| compound | space group | system | theory | remark | result | lab value |
|---|---|---|---|---|---|---|
| Mo-Rh-Pt compound Mo2RhPt | Pmm2 | biaxially strained by -0.8% in the (100) plane | RPBE | doubtful | Fermi velocity averaged over the Fermi surface 4.238 10⁵ m/s | - |
| Te | Pm-3m | biaxially strained by -2.4% in the (001) plane | PBEsol | - | Fermi velocity averaged over the Fermi surface 15.91 10⁵ m/s; average in-plane stress (tensile positive) -2.991 GPa | - |
| zirconium sulfide ZrS2 | Fm-3m | - | PBEsol | - | Fermi velocity averaged over the Fermi surface 3.407 10⁵ m/s; second-order elastic constant C11 209.7 GPa; second-order elastic constant C12 62.87 GPa; second-order elastic constant C44 -10.06 GPa | - |
| La2ScNb | Pmm2 | - | vdW-DF-cx | doubtful | Fermi velocity averaged over the Fermi surface 2.384 10⁵ m/s | - |
| rocksalt AgF | - | biaxially strained by -0.5% in the (110) plane | LDA | - | Fermi velocity averaged over the Fermi surface 2.235 10⁵ m/s; ΔE vs. the undeformed cell -0.074 meV/atom; average in-plane stress (tensile positive) 0.113 GPa | - |
| Tl-Hg compound TlHg3 | Pm-3m | - | vdW-DF-C09 | doubtful | Fermi velocity averaged over the Fermi surface 13.80 10⁵ m/s | - |
| Co-Fe compound CoFe | R-3m | - | PBEsol | - | Fermi velocity averaged over the Fermi surface 2.643 10⁵ m/s; largest on-site spin moment 2.347 Bohr magnetons | Fe0.5Co0.5 (B2, Pm-3m): ordered moment = 3 μB (for Fe, ordered alloy, approximate value, polarised neutron diffraction) |
| Ni-Cu-Al compound NiCuAl2 | R3m | with the lattice vectors of NiAgAl2 | r2SCAN | - | Fermi velocity averaged over the Fermi surface 5.102 10⁵ m/s | - |